crystal & space group & case & functional & remark & surface energy γ [J/m²] & experiment \\
\hline
monoclinic Ta2Nb3WC6 & C2/m, no. 12 & (1 0 0) face, film thickness 14.1 Å & PET-OMAD-S (machine-learned potential) & - & 3.1 & - \\
orthorhombic Pd2SnGe & Pmn21, no. 31 & (1 0 0) face, film thickness 3.6 Å & SevenNet-0 (machine-learned potential) & - & 0.7 & - \\
stage-1 LiC6 & - & (10-10) face, film thickness 11.2 Å & PBE+D3(BJ) & doubtful: it includes the strain energy of another functional's geometry & 4.1 & - \\
orthorhombic MgSiO3 perovskite & - & (0 0 1) face, film thickness 4.8 Å & rigid-ion Morse (force field) & - & 1.8 & - \\
trigonal PtBi2 & P31m, no. 157 & (10-10) face, film thickness 17.3 Å & MACE-MPA-0 (machine-learned potential) & - & 0.5 & - \\
wurtzite GaAs & P63mc, no. 186 & (10-10) face, film thickness 7.0 Å & DFT (PBEsol) & doubtful: it includes the strain energy of another functional's geometry & 0.6 & GaAs (zinc-blende, F-43m): surface energy 0.86 J/m² ((110) face) \\
orthorhombic WGeSi & Ibam, no. 72 & (1 0 0) face, film thickness 4.0 Å & DFT (PBEsol) & - & 1.9 & - \\
r-TiAl2 & - & (0 0 1) face, film thickness 12.0 Å & DFT-LDA & - & 1.8 & - \\
orthorhombic ScInN2 & Cmmm, no. 65 & (0 1 0) face, film thickness 4.6 Å & PET-OMAD-S (machine-learned potential) & - & 1.1 & - \\
CaBe2CS & P3m1 & (11-20) surface, 3.4 Å film & DFT (PBE) & - & 0.5 & - \\
tetragonal Na6PbO5 & I4mm, no. 107 & (1 0 0) face, film thickness 3.9 Å & PET-OMAD-S+D3(BJ) (machine-learned potential) & - & 1.4 & - \\
Cr3Si & Fm-3m & (110) surface, 8.0 Å film & r2SCAN meta-GGA & doubtful: it includes the strain energy of another functional's geometry & 2.3 & - \\
tetragonal ScNi2Si2 & I4/mmm, no. 139 & (1 0 0) face, film thickness 3.8 Å & PET-OMat-S (machine-learned potential) & - & 1.7 & - \\
PdPtTe2 & R3m & (11-20) surface, 8.0 Å film & DFT-LDA & doubtful: it includes the strain energy of another functional's geometry & 1.0 & - \\
rock-salt ScN & Fm-3m & (110) surface, 12.8 Å film & DFT (PBE) & - & 2.6 & - \\
cubic ZnO & F-43m, no. 216 & (1 1 0) face, film thickness 4.9 Å & DFT (PBE) & - & 0.9 & - \\